Calculated properties

Ti3Co2Ni2Zn (Cm)
functional: DFT (r2SCAN)
remark: doubtful
Ti3Co4Zn–Ti3Ni4Zn mixing energy (R-3m endmembers as reference): 14.44 meV/atom